Simulation summary

YBa₃B₉O₁₈ (P6₃/m); r2SCAN meta-GGA; computed band-gap energy 5.99 eV
Zn₄NiLa (P6̄m2); r2SCAN meta-GGA; shear modulus G 42 GPa; Young modulus 109 GPa